Calculated properties

Calculations on OsOCl2 (space group Immm) with r2SCAN+D3(BJ) yield an electronic density of states near the Fermi level (within about 0.2 eV) of 0.217 states/eV per atom and a Fermi velocity averaged over the Fermi surface of 8.232 10⁵ m/s.
With N12, we obtain for ZrNbZn (space group I4mm) a theoretical band gap of 0.00 eV.
Calculations on Mo4NiNb3 (space group P4/mmm) with PET-OMat-S (machine-learned potential) (remark: without LO-TO splitting) yield a maximum zone-center phonon frequency (no LO-TO splitting) of 243 cm⁻¹.
With LDA, we obtain for Ti2PbMgO6 (space group Pmm2) (remark: doubtful) a hole eff. mass (directional harmonic avg.) of 1.427 m_e.
With PBEsol, we obtain for Mn2CoPt9 (space group P-3m1) (remark: not the ground state) a bulk modulus K of 254 GPa.
Calculations on GaAg5Ca (space group I-4m2) with LDA yield a formation energy from the elements of -0.20 eV/atom.
With PBEsol, we obtain for Si3C (space group C2/m) (remark: without LO-TO splitting) a maximum zone-center phonon frequency (no LO-TO splitting) of 699 cm⁻¹.
With r2SCAN-L, we obtain for AlGa5Sb6 (space group R3) (remark: doubtful: it includes the strain energy of another functional's geometry) a formation energy from the elements of -0.22 eV/atom.
Calculations on ordered In0.25Al0.75P (space group Pmm2) with r2SCAN+D3(BJ)-ATM (remark: without LO-TO splitting) yield a maximum zone-center phonon frequency (no LO-TO splitting) of 449 cm⁻¹.
With r2SCAN, we obtain for Zr3HfN (space group Pm-3m) a formation energy from the elements of -0.81 eV/atom.
Calculations on ordered Rb1.5K0.5O (space group P-4m2) with SCAN yield a theoretical E_g (direct) of 1.863 eV.
With rigid-ion Morse (force field), we obtain for ZnSiO3 (space group R32) a bulk modulus K of 219 GPa. In experiments on ZnSiO3 (ilmenite), the bulk modulus is 216 GPa (K' assumed 4, static compression XRD).